amorphous InGaZnO4 generated with a cooling rate of 3 K/ps, O atom (bonded to 1 In, 1 Ga and 1 Zn; 2.68 Å from the defect) at an O vacancy holding two H (charge 0; as two H on metals; the missing O was bonded to 3 In and 1 Zn; nearest metals Zn at 1.9 Å, In at 2.2 Å, In at 2.2 Å, In at 2.3 Å and Ga at 3.1 Å)
functional: r2SCAN meta-GGA
remark: such values missed their lab check; a learned potential made the glass
quadrupole coupling C_Q of ¹⁷O: 4.95 MHz
field-gradient asymmetry η: 0.22